Computed values

With rSCAN, we obtain for AsBaIn (P3m1) an electron effective mass of 0.49 m₀.

With HSE, we obtain for AlNi₃Ti₂ (P4/mmm) an electronic density of states near the Fermi level (within about 0.2 eV) of 0.586 states/eV per atom, a VRH shear modulus G of 65.90 GPa, a Young's modulus (Voigt–Reuss–Hill average) of 174.8 GPa, an elastic constant C11 of 235.2 GPa, an elastic constant C12 of 119.0 GPa and an elastic constant C13 of 140.7 GPa.

With HSE, we obtain for Li2PbSnCl6 (R3) a calculated minimum direct energy gap of 4.584 eV.

With r²SCAN, we obtain for Cd₄Mo (Im3̄m) an electronic density of states near the Fermi level (within about 0.2 eV) of 0.682 states/eV per atom, a near-E_F spin polarization of -28.02 % and a maximum spin magnetic moment on a single atom of 2.665 μ_B.

With rev-vdW-DF2, we obtain for AsB₄PSb₂ (Pmm2) (at 6 GPa) a mean atomic volume of 14.7 Å³ per atom.

With HSE, we obtain for Ta4CuAu2 (Cmmm) a softest optical mode frequency at q = 0 (negative if unstable) of 54.82 cm-1.

Calculations on AlIn₅N₆ (R3) with r²SCAN yield a heat of formation of -0.33 eV/atom.

With HSE, we obtain for InLaLi₂O₄ (P3̄m1) a calculated bandgap energy of 3.04 eV.

With GGA-PBEsol, we obtain for CaScRh2 (P4/mmm) a mean atomic volume of 17.6 Å³ per atom.

With HISS, we obtain for Ga3AlP3Sb (R3m) a calculated minimum direct energy gap of 0.982 eV and a direction-averaged hole mass m_h (harmonic mean) of 0.213 m₀.

Calculations on Al₃As₂In₂Sb₃ (R3m) (-3% biaxial strain in the (0001) plane) with HSE yield a perpendicular strain ε_⊥ along the (0001) normal of 1.682 %.

With DFT-LDA, we obtain for Al4BP5 (R3m) a heat of formation of -0.43 eV/atom.

Calculations on Li2SnPbSe3 (Cm) with r²SCAN yield a mean atomic volume of 25.2 Å³ per atom.

With PET-MAD-S 1.6 (machine-learned potential), we obtain for AuTi₅ (Cmmm) a mean atomic volume of 17.0 Å³ per atom.

With HSE, we obtain for Mg₂O₆SrTe (R3̄) an incompressibility of 133 GPa.

Calculations on rock-salt CdSe (+2% biaxial strain in the (001) plane) with WC yield an electronic density of states near the Fermi level (within about 0.2 eV) of 0.314 states/eV per atom and an average electron speed at the Fermi level of 3.999 10⁵ m/s.